amorphous oxide of Ga and Zn in the atomic ratio 2:1, Ga atom (bonded to 5 O; 3.56 Å from the defect) at an O vacancy (charge +2; the missing O was bonded to 2 Ga and 2 Zn; nearest metals Ga at 2.1 Å, Zn at 2.2 Å, Ga at 2.4 Å, Ga at 3.5 Å and Zn at 3.5 Å) by r2SCAN (remark: not checked against measurements; a learned potential made the glass; includes a lasting rearrangement of the glass; without the cell's charged background, about 0.2 eV higher per unit of positive charge; with the core hole its sign may differ) => Ga 1s binding energy shift without final-state effects, relative to the Ga average in the defect-free film 0.00 eV, initial-state Ga 1s core-level binding energy shift relative to the same atom in the defect-free structure 0.45 eV
InGaZnO4 (amorphous, low density, 4.75 g/cm³), O atom (neighbours Ga at 2.01 Å (which has 4 O), Zn at 2.05 Å (4 O), Zn at 2.06 Å (4 O), In at 2.23 Å (6 O); 2.28 Å from the defect) at an O vacancy (charge +2; the missing O was bonded to 2 Ga and 2 Zn; nearest metals Ga at 1.7 Å, Zn at 2.1 Å, Ga at 2.5 Å, Zn at 2.7 Å and Ga at 3.1 Å) by HSE06 on r²SCAN geometries (remark: such values missed their lab check; a learned potential made the glass; includes a lasting rearrangement of the glass; the sign means little, as η is near 1) => NQCC C_Q for ¹⁷O 4.11 MHz, EFG asymmetry parameter η 0.85
glassy SiO_x at x = 1.5 (Si44O66 structural model), one HF molecule by r²SCAN+rVV10 (remark: not checked against measurements; the glass is a bond-switching model) => dissolution energy at the most favourable site (referenced to the free gas, negative for binding, 5-cell median) -0.59 eV, median of the minimum-energy-site solution energies of 5 cells (ZPVE included, free gas as reference, negative means bound) -0.52 eV
bare Ir(111) substrate, ordered monolayer of the phosphonic acid C11H25O4P (R-PO(OH)2 → RPO3H* + ½ H2, R = 11-hydroxyundecyl), coverage 4.49 molecules nm⁻², 2 per surface cell by optB88-vdW on rev-vdW-DF2 geometries (remark: this kind of calculation missed its lab check; such changes were mostly too negative; noisy by about 0.05 eV) => work function change upon coating -2.99 eV
amorphous oxide of Ga and Zn in the atomic ratio 1:5, O atom (bonded to 4 Zn; 3.13 Å from the defect) at an O vacancy (charge +2; the missing O was bonded to 1 Ga and 3 Zn; nearest metals Zn at 2.3 Å, Zn at 2.4 Å, Zn at 2.5 Å, Ga at 3.1 Å and Zn at 3.4 Å) by HSE06 on r²SCAN geometries (remark: such values missed their lab check; a learned potential made the glass; includes a lasting rearrangement of the glass; the sign means little, as η is near 1) => NQCC C_Q for ¹⁷O 1.46 MHz
the reaction NiCl2* → NiCl* + Cl* on Al/Ni-terminated NiAl(110) precovered with 12.8 Al per nm², 0.94 nm² cell by rev-vdW-DF2 (remark: this method missed its lab check on clean surfaces' barriers) => saddle-point energy with respect to the gaseous reactant -4.04 eV, TS energy shift, covered minus clean surface, gas-referenced -1.17 eV
(101) face of alpha-cristobalite SiO2 with 2.4 O-bound trimethylsilyl groups and 2.4 OH groups per square nanometre, S atom (in F3S; bonded to 3 F, and to C of the surface) of reacted SF4 (split into CH3F3S (with CH3 from the slab, with no bond to the surface) and F (on Si)), coverage = 0.61/nm2 by PBEsol ΔSCF on r²SCAN+rVV10 geometries (remark: its lab check passed, but had no case like this; one of several forms of this termination; other products may be lower) => S 2p3/2 binding energy (referenced to the vacuum level of the adsorbate-free surface, calibrated to one measured line) 173.10 eV
second intermediate in the aqueous cleavage of the Si-Sb bond of SiF3-SbH2 (a cluster model of antimony-doped silicon) by F⁻, 3 further explicit waters, etchant at 1 mol/L, associative path; at this point: adduct by B3LYP-D4/C-PCM => internuclear distance of the scissile Si–Sb bond to the leaving group 2.690 Å, new Si–O bond length 1.980 Å, angle between the newly bound group and the leaving group at the reaction center 90 degrees
zirconium disilicide (ZrSi2) (space group Cmcm, #63), isolated [001] nanowire with a diameter of 1.32 nm, made, 30-atom Zr10Si20 repeat unit by RPBE on rescaled r²SCAN geometries (remark: this method missed its lab check on elements' work functions) => work function Φ 3.59 eV
bare Ag(111) substrate, ordered monolayer of the sulfonic acid C18H38O3S (R-SO3H → RSO3* + ½ H2, R = octadecyl), coverage 4.63 molecules nm⁻², 1 per surface cell by optB88-vdW on rev-vdW-DF2 geometries (remark: this kind of calculation missed its lab check; such changes were mostly too negative; noisy by about 0.05 eV) => work function change upon coating -1.07 eV
adsorbate-free Ru(0001), band of the Ru-C stretch of CH bonded to two C, Pt and Ru (mixed with the skeletal bend at CH bonded to two C, Pt and Ru; 2 modes per cell) at the reacting site after the step Pt(MeCp)Me3 → C9H15Pt* + H* (Pt(MeCp)Me3 dissociates at a C-H bond of the ring's methyl), 1.0 nm² surface cell by r²SCAN+rVV10 (remark: such values missed their lab check in r2SCAN+rVV10; the product may have lower forms) => intensity-weighted average harmonic wavenumber 331 cm⁻¹, harmonic wavenumber with deuterium substituted for hydrogen 329 cm⁻¹
In3AlAs4 (space group P-43m), Ta on In's site, an ordered alloy by DD-RSH-CAM => zero-phonon transition energy for electron capture by the q = +2 defect 0.84 eV, lattice relaxation energy for electron capture by the +2 charge state 0.11 eV, ⟨ħω⟩ (e⁻ capture, initial q = +2) 30 meV, lower bound on the HR factor for electron capture at charge +2 3.8, classical NMP barrier (e⁻ capture, initial charge state +2) 1.16 eV, photoluminescence peak energy for radiative recombination of a conduction-band electron with the defect in charge state +2 0.73 eV
the aqueous cleavage of the Si-As bond of SiH2(OH)-AsH2 (a cluster model of arsenic-doped silicon) by water (helped by NH3), 3 further explicit waters, etchant at 1 mol/L, associative path by PBE0-D3(BJ)/SMD//B3LYP-D4 (remark: this method missed its lab check) => relative Gibbs energy of the post-reaction complex (25 °C, separated reactants as zero) -39.4 kJ mol⁻¹
clean monoclinic ZrO2(-111) surface, Cl atom (in Cl3Ge; bonded to Ge, and to Zr of the surface; one of 2 alike) of reacted GeCl4 (split into Cl3Ge (on O and Zr) and Cl (on Zr)), coverage = 0.75/nm2 by r²SCAN ΔSCF on r²SCAN+rVV10 geometries (remark: not checked against measurements; other products may be lower) => E_B(Cl 2p3/2) − E_B(Cl 2p3/2, Cl bonded to Ge in GeCl4 gas) -1.15 eV, initial-state contribution to the chlorine 2p3/2 chemical shift from chlorine bonded to germanium in GeCl4 vapour 0.12 eV, final-state term of ΔBE(Cl 2p3/2) vs. gas-phase GeCl4 (reference Cl bonded to Ge) -1.27 eV
hydrogenated amorphous silicon carbonitride (SiCN:H) with 21% H (modelled as Si46N32C26H28), reaction Si-N + HCl → Si-Cl + H-N of one molecule with one Si-N bond, lowest found in a search over such bonds by r²SCAN on r²SCAN+rVV10 geometries (remark: the same calculation in r2SCAN+rVV10 missed its lab check on reaction energies; the glass is a bond-switching model; this glass's gap and easiest reactions may be those of defects) => net reaction energy E_rxn (reference: molecule in vacuum and empty glass matrix, negative values favorable) -1.18 eV
a shorted capacitor of polar (Pca21) ZrO2 (001) between RuAl(110) electrodes, 8 cation planes thick, CsCl-type RuAl strained to fit the film, abrupt single-domain model, polarization counted from cubic fluorite by RPBE on r²SCAN+rVV10 geometries (remark: not checked against measurements) => out-of-plane internal field E_int in the film (positive if parallel to the polarization) 2.2 MV/cm